First-principles data

- V_O with 2 added H near the a-Al$_{2}$O$_{3}$/a-SiO$_{2}$ interface, 0.6 angstroms inside the Al$_{2}$O$_{3}$ (amorphous) from interface 1: r²SCAN (remark: one site in one model; this method missed its lab check) Si-H bond length (charge state +2) 1.464 Å, harmonic Si-H stretch wavenumber (charge state +2) 2350 cm-1, anharmonic Si-H stretch wavenumber (charge state +2) 2299 cm-1, harmonic Si-D stretch wavenumber (charge state +2) 1691 cm-1, anharmonic Si-D stretch wavenumber (charge state +2) 1664 cm-1
- Si dangling bond (backed by three C) with added H near the interface of nitrided SiO2 on the polar faces of 4H-SiC, 0.7 Å into the 4H-SiC from interface 1, the Si face, (0001), of 4H-SiC against nitrided SiO2: r²SCAN (remark: one site in one model; this method missed its lab check) Si-H bond length (charge state 0) 1.481 Å, harmonic Si-H stretch wavenumber (charge state 0) 2224 cm-1, anharmonic Si-H stretch wavenumber (charge state 0) 2157 cm-1, harmonic Si-D stretch wavenumber (charge state 0) 1600 cm-1, anharmonic Si-D stretch wavenumber (charge state 0) 1565 cm-1
- trivalent silicon defect (bonded to two Si and one O) capped with H near the (001) Si/Al$_{2}$O$_{3}$ interface, 0.6 Å deep in Si, interface 2, bottom Si(001)/Al$_{2}$O$_{3}$ interface: r²SCAN (remark: one site in one model; this method missed its lab check) Si-H bond length (charge state 0) 1.485 Å, harmonic Si-H stretch wavenumber (charge state 0) 2181 cm-1, anharmonic Si-H stretch wavenumber (charge state 0) 2107 cm-1, harmonic Si-D stretch wavenumber (charge state 0) 1569 cm-1, anharmonic Si-D stretch wavenumber (charge state 0) 1531 cm-1
- hydrogen–nitrogen-vacancy complex in the vicinity of the Si(001)–Si$_{3}$N$_{4}$ interface, 0.1 angstroms inside the silicon from interface 1: r²SCAN (remark: one site in one model; this method missed its lab check) Si-H bond length (charge state 0) 1.499 Å, harmonic Si-H stretch wavenumber (charge state 0) 2088 cm-1, anharmonic Si-H stretch wavenumber (charge state 0) 2009 cm-1, harmonic Si-D stretch wavenumber (charge state 0) 1503 cm-1, anharmonic Si-D stretch wavenumber (charge state 0) 1461 cm-1